DFT results

According to r2SCAN+D3(BJ)-ATM, SbInSe2Te (space group R3m) (remark: doubtful: it includes the strain energy of another functional's geometry) has a ΔH$_f$ of -0.35 eV per atom.

According to DFT (LDA), a two-dimensional (2D) nanosheet of vanadium niobium oxide (VNbO$_4$) has a ΔH$_f$ of -2.49 eV per atom.

At the SCAN level, Ge1 O4 Ti1 (space group #30) (remark: doubtful: it includes the strain energy of another functional's geometry) shows a ΔH$_f$ of -2.60 eV per atom.

At the DFT (LDA) level, Hg3 Se1 Te2 (space group #44) (remark: doubtful: it includes the strain energy of another functional's geometry) shows a ΔH$_f$ of -0.13 eV per atom.

At the r2SCAN+rVV10 level, lutetium ruthenium iron silicide (Lu$_2$Ru$_3$Fe$_3$Si$_4$) (space group #10) (remark: doubtful: it includes the strain energy of another functional's geometry) shows a ΔH$_f$ of -0.56 eV per atom.

At the DFT-PBEsol level, Ta$_2$Rh intermetallic (space group #140) shows a ΔH$_f$ of -0.30 eV per atom.

At the PET-OMat-S (machine-learned potential) level, Mg3 S1 Se1 Te1 (space group #156) shows a ΔH$_f$ of -1.14 eV per atom.

At the DFT-PBE level, Co$_4$Ag$_5$Sn$_3$ intermetallic (space group #156) (remark: doubtful: it includes the strain energy of another functional's geometry) shows a ΔH$_f$ of 0.28 eV per atom.

According to DFT-PBEsol, titanium cobalt germanide (Ti$_4$Co$_7$Ge$_6$) (space group #229) has a ΔH$_f$ of -0.57 eV per atom.

According to vdW-DF-cx, lead mercury oxide (PbHgO$_2$) (space group #51) (remark: doubtful: it relaxed to a cell whose proportions differ from the given one's by over 8%) has a ΔH$_f$ of -0.79 eV per atom.

According to DFT-PBE, Ta$_2$CuAl$_5$ intermetallic (space group #123) has a ΔH$_f$ of -0.20 eV per atom.

According to MACE-MPA-0+D3(BJ) (machine-learned potential), Ca2 O6 Si1 Ti1 (space group #225) has a ΔH$_f$ of -3.27 eV per atom.